Calculated properties

With CCSD(T)//ωB97X-D3(BJ), we obtain for dissociative ionization of gas-phase ReOF3 by electron impact to give ReF3⁺ + O + 2e⁻ (remark: not checked against measurements) a thermochemical threshold energy at 0 K of 15.16 eV. Calculations on a substitutional copper impurity at the titanium site (Cu_Ti) in anatase (titania) (charge +1, spin 2, about Cs symmetry, nucleus: O with 2 Ti at 1.89 to 1.96 Å and 1 Cu at 1.95 Å, 1.95 Å from the atom with the most spin, mean of 2 alike) with r2SCAN on HSE06 geometries (remark: a lower, rearranged state exists) yield a quadrupole coupling eQVzz/h of ¹⁷O of -3.81 MHz and a net spin on the atom (in its Voronoi cell) of 0.163 electrons. With scalar-relativistic r2SCAN, we obtain for the Ru + Ir system (two neutral atoms in free space) (in the lowest electronic state located) a highest occupied orbital energy (0.9 Å apart) of -3.89 eV, a highest occupied orbital energy (1 Å apart) of -4.38 eV, a highest occupied orbital energy (1.1 Å apart) of -3.50 eV, a highest occupied orbital energy (1.2 Å apart) of -3.77 eV, a highest occupied orbital energy (1.3 Å apart) of -3.80 eV and a highest occupied orbital energy (1.4 Å apart) of -3.84 eV. With ωB97M-V//ωB97X-D3(BJ), we obtain for the gas-phase ion-pair formation e⁻ + SiH2(OtBu) → SiH2⁻ + OtBu⁺ (rearranged) + e⁻ (remark: not checked against measurements) a thermochemical threshold energy at 0 K of 8.48 eV. Calculations on the reaction [C6H6N]* + Hf(MeCp)2Me2 → Me* + [C6H6N]Hf(MeCp)2Me (Hf(MeCp)2Me2 = dimethylbis(methylcyclopentadienyl)hafnium) at a full inhibitor layer of aniline (bound by aniline + OH* → C6H6N* + H2O; 4.2 per nm²) on amorphous HfO2 with 6.7 OH per nm² (1.19 nm² cell) with ωB97M-V//r2SCAN+rVV10 (remark: not checked against measurements; one patch of a glass that a learned potential made) yield a reaction energy (from the separated reactants to the adsorbed products) of -0.86 eV and a reaction energy (from the separated reactants to the separated products) of 0.49 eV. With DFT (PBEsol), we obtain for adsorbed atomic N on the (0001) surface of Ru [P63/mmc] (unreconstructed, with the A step (close-packed, with a square microfacet), on the vicinal (01-19) surface with terraces 10.5 Å wide on average, between A and B steps in turn, one N per 8.1 Å of step) (remark: not checked against measurements; the binding is too near zero to tell its sign) a binding energy to the step (from its best terrace site to its best step site, positive if it gathers at steps) of 0.05 eV, a change in the step energy per length (on moving the N from the terrace to the step) of -6 meV/Å, a log10 of the ratio of its best step site's occupancy to its best terrace site's (dilute Boltzmann estimate at 25 °C) of 0.8, a log10 of the ratio of its best step site's occupancy to its best terrace site's (dilute Boltzmann estimate at 200 °C) of 0.5 and a log10 of the ratio of its best step site's occupancy to its best terrace site's (dilute Boltzmann estimate at 400 °C) of 0.4. With LAK on r2SCAN geometries, we obtain for a Zn atom (neighbours O at 1.97, 2.00, 2.03 and 2.08 Å; nearest metal Ga at 3.02 Å; 4.73 Å from the defect) at an O vacancy (charge +1; the missing O was bonded to 1 Ga and 3 Zn; nearest metals Zn at 1.7 Å, Zn at 1.9 Å, Zn at 2.2 Å, Zn at 2.9 Å and Ga at 2.9 Å) in amorphous In-Ga-Zn oxide (In:Ga:Zn = 1:3:6) (remark: not checked against measurements; a learned potential made the glass; the isotropic part lacks core polarization; this form is never the stable one in HSE06) an isotropic ⁶⁷Zn hyperfine coupling of 9.3 MHz, a principal ⁶⁷Zn hyperfine value (smallest in size) of 8.9 MHz, a principal ⁶⁷Zn hyperfine value (middle in size) of 9.0 MHz and a principal ⁶⁷Zn hyperfine value (largest in size) of 9.8 MHz. Calculations on Al(N(CH3)3) adsorbed on Al-terminated Al3Ti(110) with rev-vdW-DF2 yield a net Bader charge on the adsorbate of 0.20 e, a work function change on adsorption (one adsorbate per 1.4 nm²) of -1.23 eV and a highest harmonic wavenumber of the adsorbate of 3036 cm-1.